Calculated properties

Ba2Ag3O4Br2 (I4/mmm) by rev-vdW-DF2 => cell volume per atom 22.2 A^3/atom
triclinic lithium hafnium vanadium oxide (Li2HfV2O5) (P-1) by DFT (r2SCAN) => cell volume per atom 9.7 A^3/atom
BaFeO2 (Cmcm) by r²SCAN+U => cell volume per atom 17.3 A^3/atom
rhombohedral Li-Cu-Zn compound Li2Cu3Zn (R-3m) by DFT (r2SCAN) => cell volume per atom 13.8 A^3/atom